{"compound": "wurtzite AlN", "system": "nitrogen–aluminum divacancy (VN–VAl), charge +1, spin 1/2, about C1 symmetry, nucleus: N with 3 Al at 1.79 to 1.82 Å, 3.4 Å from the atom with the most spin", "method": "hybrid DFT (HSE06)", "remark": "the sign means little, as η is near 1", "¹⁴N nuclear quadrupole coupling constant [MHz]": -0.28, "quadrupole asymmetry parameter": 0.96}
{"compound": "beta-Si3N4", "space_group": "P63/m", "system": "Ge on Si's site next to a vacancy of N, charge 0, spin 1/2, on the N site with 3 Si at a mean 1.73 Å, about Cs symmetry, nucleus: N with 3 Si at 1.72 to 1.73 Å, 1.72 Å from the atom with the most spin, mean of 2 alike", "method": "r2SCAN on HSE06 geometries", "¹⁴N nuclear quadrupole coupling constant [MHz]": -2.22, "N↑ − N↓ in the atom's Voronoi cell [electrons]": 0.044}
{"compound": "sinoite (Si2N2O)", "system": "Fe-on-Si substitution (FeSi), charge -1, spin 5/2, about C1 symmetry, nucleus: N with 2 Si at 1.67 to 1.68 Å and 1 Fe at 1.91 Å, 1.91 Å from the atom with the most spin", "method": "r2SCAN on HSE06 geometries", "¹⁴N nuclear quadrupole coupling constant [MHz]": -1.17, "N↑ − N↓ in the atom's Voronoi cell [electrons]": 0.189}
{"compound": "wurtzite GaN", "system": "nitrogen–gallium divacancy (VN–VGa), charge +2, spin 1, about Cs symmetry, nucleus: N with 3 Ga at 1.92 to 1.93 Å, with the most spin, mean of 2 alike", "method": "r2SCAN on HSE06 geometries", "¹⁴N nuclear quadrupole coupling constant [MHz]": 3.65, "N↑ − N↓ in the atom's Voronoi cell [electrons]": 0.772}